Simulation summary

crystal; symmetry; system; method; remark; result
MgZn4O5; Cm; +1% biaxial strain in the (100) plane, other dimensions held; DFT-r2SCAN; -; "E_strained − E_unstrained 2.291 meV/atom; average in-plane stress (σ_xx + σ_yy)/2 (tensile > 0) 3.219 GPa"
2H-copper indium oxide; P6₃/mmc; +3.6% biaxial strain in the (0001) plane; r2SCAN+D3(BJ); -; "E_strained − E_unstrained 20.95 meV/atom; average in-plane stress (σ_xx + σ_yy)/2 (tensile > 0) 6.555 GPa"
Ni₃Pd₃FeMn; P4̄m2; -2.4% biaxial strain in the (100) plane; PET-OMat-S (machine-learned potential); -; "E_strained − E_unstrained 9.568 meV/atom; average in-plane stress (σ_xx + σ_yy)/2 (tensile > 0) -5.225 GPa"
Ni₃PtFe₃; R3m; +2.4% biaxial strain in the (0001) plane; DFT-PBE; doubtful; E_strained − E_unstrained 13.66 meV/atom